Simulation summary

r2SCAN+rVV10 run on aluminum-doped Hf₀.₅Zr₀.₅O₂ in the polar Pca2_1 phase, Al on 6.25% of cation sites with compensating V_O on 1.56% of O sites, (111) film at +2% biaxial strain, one quasi-random Hf15Zr15Al2O63 cell (remark: not checked against measurements) finished: lattice constant a = 5.273 Å, lattice constant b = 5.072 Å, lattice constant c = 5.062 Å